crystal, system, functional, r(Al–O) for the bond made in the reaction [angstrom], Al-O MBO (bond formed on reaction)
transition state of the gas-phase ligand exchange Rh(C2H4)2(acac) + AlCl3 → Rh(C2H4)2Cl + Al(acac)Cl2, "singlet path, step 2 of 2; acac: acetylacetonate", ωB97X-D3(BJ), 1.81, 1.44